{"formula": "LiNb₈O₁₆", "sg": "P1̄, #2", "xc": "r2SCANh", "largest atomic moment [μB]": 0.06, "magnetisation [T]": 0.03}
{"formula": "ordered In₀.₂₅Al₀.₇₅N(111̄)", "sg": "Cm, #8", "xc": "DFT-r2SCAN", "surface energy [J/m²]": 1.94}